SnPbSb2O4ICl (Cm), 2:2 superlattice / HSE06 hybrid DFT / mean distance from Pb to its 4 nearest neighbours: 2.578 Å / mean distance from Sn to its 4 nearest neighbours: 2.392 Å
PbSiGe6C2 (Pmm2), 2 + 2 superlattice / r2SCAN meta-GGA / mean distance from Pb to its 4 nearest neighbours: 3.058 Å